Computed values

Crystal & Case & Functional & Remark & Result \\
\hline
a free-standing (011) film of 8 cation layers cut from monoclinic (P21/c) HfO2 & with 1 H2O taken up on each face per 37 Å² cell & one-shot HSE06 on r2SCAN+rVV10 orbitals and geometries & not checked against measurements; sensitive to the arrangement of H; the k-mesh can miss a band edge & two-surface average ionization energy (IE) 6.98 eV; E$_{vac}$ − E$_{CBM}$ averaged over both faces 1.07 eV; theoretical E$_g$ (counting any surface states) 5.9 eV \\
slab model of the orthorhombic Pca21 ZrO$_2$ (010) surface (free-standing, 5 cation layers) & polar axis along c, clean surfaces & HSE06 on r2SCAN+rVV10 geometries & this method missed its lab check; it may have no barrier to the lower form; only metastable; the k-mesh can miss a band edge & IP (bulk VBM, higher-vacuum-level side) 8.43 eV; ionisation energy I from bulk E$_v$ at the face with lower E$_{vac}$ 8.38 eV \\